DFT results

| Compound | Case | Method | Remark | E_FS relative to neutral DB + HCl(g) [eV] |
|---|---|---|---|---|
| a Si dangling bond (backed by two Si and one O) near the interface of HfSiO4 on Si(001) | 0.6 Å into the Si from interface 2, the lower (001) face of Si against HfSiO4, total charge 0, reaction: Si• + HCl → Si-Cl + H | r²SCAN+rVV10 | one path at one site in one model; the released atom ends up bonded, not free; an end point may not be fully relaxed; the path dips below its end; not checked against measurements | 0.02 |
| near-interface Ge dangling bond (back bonds: 2 Ge, 1 O) in SiO2 on Ge(001) | 0.6 Å into the Ge from interface 1, total charge 0, reaction: Ge• + HCl → Ge-Cl + H | DFT (r2SCAN) | one path at one site in one model; the released atom ends up bonded, not free; an end point may not be fully relaxed; may include a change elsewhere in the stack; not checked against measurements | 1.04 |